First-principles data

We ran DFT (r2SCAN) on a Zn atom (bonded to 5 O; to 4 O without the defect; 2.55 Å from the defect) at an O vacancy (charge +2; the missing O was bonded to 4 Zn; nearest metals Zn at 1.8 Å, Zn at 2.1 Å, Zn at 2.4 Å, Zn at 2.5 Å and Ga at 3.0 Å) in amorphous GaZnO_x (Ga/Zn = 1/1) (remark: not checked against measurements; a learned potential made the glass; without the cell's charged background, about 0.2 eV higher per unit of positive charge; with the core hole its sign may differ) and found that its initial-state Zn 1s core-level shift (CLS) from the mean Zn binding energy in the defect-free film is 0.00 eV and its defect-induced initial-state shift in the Zn 1s binding energy of the same atom is 0.30 eV. We ran DFT (r2SCAN) on a Zn atom (bonded to 4 O; 3.25 Å from the defect) at an O vacancy holding one H (charge +1; as H on metal; the missing O was bonded to 4 Zn; nearest metals Zn at 1.7 Å, Zn at 2.0 Å, Zn at 2.2 Å, Zn at 2.7 Å and Zn at 3.2 Å) in amorphous Ga-Zn oxide (Ga:Zn = 1:2) (remark: not checked against measurements; a learned potential made the glass; without the cell's charged background, about 0.2 eV higher per unit of positive charge; with the core hole its sign may differ) and found that its initial-state Zn 1s core-level shift (CLS) from the mean Zn binding energy in the defect-free film is -0.11 eV and its defect-induced initial-state shift in the Zn 1s binding energy of the same atom is 0.05 eV.